DFT results

triclinic C5H5BrNO4Re (space group P-1) was studied in HSE06+D3(BJ), where its calculated bandgap energy equals 4.13 eV.

Cs4AuH3 (space group Pmm2) was studied in HSE, where its volume per atom equals 38.5 Å^3/atom.

monoclinic Pb2YNbO6 (space group C2/m) ((001)-plane biaxial strain: +1.6%) was studied in PET-OMat-S (machine-learned potential), where its volume per atom equals 15.0 Å^3/atom.

cubic Ti6Ga2N (space group Fm-3m) was studied in MACE-MPA-0 (machine-learned potential) (remark: doubtful: the cell is unstable against strain in DFT), where its incompressibility equals 137 GPa.